r2SCAN with spin–orbit coupling run on monoclinic cobalt diarsenide, free carriers (electrons) (remark: The undoped crystal's own electrons and holes change the coefficient by 10 μV/K or more up to 10¹⁸ per cm³ at 300 K, up to 10²⁰ at 600 K and up to 10²⁰ at 900 K, and the second set's often at heavier doping and lower temperature too. Those values hang on the gap, and on giving electrons and holes the same relaxation time. r2SCAN usually makes a gap too narrow. HSE06 gives these bands a gap of 0.28 eV) finished: Seebeck coefficient α for a doping density of 1e+18/cm³ at 900 K = -36 μV K⁻¹, Seebeck coefficient α for a doping density of 1e+19/cm³ at 900 K = -51 μV K⁻¹, Seebeck coefficient α for a doping density of 1e+20/cm³ at 900 K = -183 μV K⁻¹, Seebeck coefficient α for a doping density of 1e+21/cm³ at 900 K = -198 μV K⁻¹
r2SCAN with spin–orbit coupling run on monoclinic YSc3S6 in P2_1/m, No. 11, valence-band holes (remark: The undoped crystal's own electrons and holes change the coefficient by 10 μV/K or more up to 10¹⁸ per cm³ at 900 K, and the second set's often at heavier doping and lower temperature too. Those values hang on the gap, and on giving electrons and holes the same relaxation time. r2SCAN usually makes a gap too narrow. HSE06 gives these bands a gap of 1.55 eV) finished: Seebeck coefficient α for a doping density of 1e+18/cm³ at 900 K = 566 μV K⁻¹, Seebeck coefficient α for a doping density of 1e+19/cm³ at 900 K = 407 μV K⁻¹, Seebeck coefficient α for a doping density of 1e+20/cm³ at 900 K = 214 μV K⁻¹, Seebeck coefficient α for a doping density of 1e+21/cm³ at 900 K = 60 μV K⁻¹
r2SCAN with spin–orbit coupling run on cubic LaGaF6 in Fm-3m, No. 225, free carriers (electrons) (remark: The electrons are so heavy that they may hop rather than move in bands, which the calculation assumes) finished: Seebeck coefficient α for a doping density of 1e+18/cm³ at 900 K = -955 μV K⁻¹, Seebeck coefficient α for a doping density of 1e+19/cm³ at 900 K = -762 μV K⁻¹, Seebeck coefficient α for a doping density of 1e+20/cm³ at 900 K = -565 μV K⁻¹, Seebeck coefficient α for a doping density of 1e+21/cm³ at 900 K = -370 μV K⁻¹
r2SCAN with spin–orbit coupling run on orthorhombic bismuth vanadate in Pbcn, No. 60, free carriers (electrons) finished: Seebeck coefficient α for a doping density of 1e+18/cm³ at 900 K = -827 μV K⁻¹, Seebeck coefficient α for a doping density of 1e+19/cm³ at 900 K = -628 μV K⁻¹, Seebeck coefficient α for a doping density of 1e+20/cm³ at 900 K = -430 μV K⁻¹, Seebeck coefficient α for a doping density of 1e+21/cm³ at 900 K = -230 μV K⁻¹
r2SCAN with spin–orbit coupling run on BaAu2Se2 in I41/amd, electrons finished: Seebeck coefficient α for a doping density of 1e+18/cm³ at 900 K = -595 μV K⁻¹, Seebeck coefficient α for a doping density of 1e+19/cm³ at 900 K = -397 μV K⁻¹, Seebeck coefficient α for a doping density of 1e+20/cm³ at 900 K = -207 μV K⁻¹, Seebeck coefficient α for a doping density of 1e+21/cm³ at 900 K = -69 μV K⁻¹
HSE06 with spin–orbit coupling run on tetragonal CaLa2S2F4 in I4/mmm, No. 139, free carriers (electrons) finished: Seebeck coefficient α for a doping density of 1e+18/cm³ at 900 K = -568 μV K⁻¹, Seebeck coefficient α for a doping density of 1e+19/cm³ at 900 K = -370 μV K⁻¹, Seebeck coefficient α for a doping density of 1e+20/cm³ at 900 K = -179 μV K⁻¹
r2SCAN with spin–orbit coupling run on orthorhombic Te2SeO7 in Pmn2_1, No. 31, free carriers (electrons) finished: Seebeck coefficient α for a doping density of 1e+18/cm³ at 900 K = -775 μV K⁻¹, Seebeck coefficient α for a doping density of 1e+19/cm³ at 900 K = -577 μV K⁻¹, Seebeck coefficient α for a doping density of 1e+20/cm³ at 900 K = -379 μV K⁻¹, Seebeck coefficient α for a doping density of 1e+21/cm³ at 900 K = -182 μV K⁻¹
HSE06 with spin–orbit coupling run on monoclinic vanadium diphosphide in C2/m, No. 12, free carriers (electrons) finished: Seebeck coefficient α for a doping density of 1e+18/cm³ at 900 K = -16 μV K⁻¹, Seebeck coefficient α for a doping density of 1e+19/cm³ at 900 K = -18 μV K⁻¹, Seebeck coefficient α for a doping density of 1e+20/cm³ at 900 K = -28 μV K⁻¹, Seebeck coefficient α for a doping density of 1e+21/cm³ at 900 K = -62 μV K⁻¹
HSE06 with spin–orbit coupling run on cubic SrPdSi in P2_13, No. 198, valence-band holes finished: Seebeck coefficient α for a doping density of 1e+18/cm³ at 900 K = 25 μV K⁻¹, Seebeck coefficient α for a doping density of 1e+19/cm³ at 900 K = 25 μV K⁻¹, Seebeck coefficient α for a doping density of 1e+20/cm³ at 900 K = 25 μV K⁻¹, Seebeck coefficient α for a doping density of 1e+21/cm³ at 900 K = 27 μV K⁻¹
r2SCAN with spin–orbit coupling run on paraelectric hexagonal YGaO3, free carriers (electrons) finished: Seebeck coefficient α for a doping density of 1e+18/cm³ at 900 K = -512 μV K⁻¹, Seebeck coefficient α for a doping density of 1e+19/cm³ at 900 K = -317 μV K⁻¹, Seebeck coefficient α for a doping density of 1e+20/cm³ at 900 K = -142 μV K⁻¹
HSE06 with spin–orbit coupling run on monoclinic C2H4N8O2Rb2 in P2_1/c, No. 14, free carriers (electrons) (remark: The electrons are so heavy that they may hop rather than move in bands, which the calculation assumes) finished: Seebeck coefficient α for a doping density of 1e+18/cm³ at 900 K = -759 μV K⁻¹, Seebeck coefficient α for a doping density of 1e+19/cm³ at 900 K = -560 μV K⁻¹, Seebeck coefficient α for a doping density of 1e+20/cm³ at 900 K = -362 μV K⁻¹, Seebeck coefficient α for a doping density of 1e+21/cm³ at 900 K = -157 μV K⁻¹
r2SCAN with spin–orbit coupling run on pyrite-type platinum diphosphide, valence-band holes finished: Seebeck coefficient α for a doping density of 1e+18/cm³ at 900 K = 680 μV K⁻¹, Seebeck coefficient α for a doping density of 1e+19/cm³ at 900 K = 485 μV K⁻¹, Seebeck coefficient α for a doping density of 1e+20/cm³ at 900 K = 290 μV K⁻¹, Seebeck coefficient α for a doping density of 1e+21/cm³ at 900 K = 117 μV K⁻¹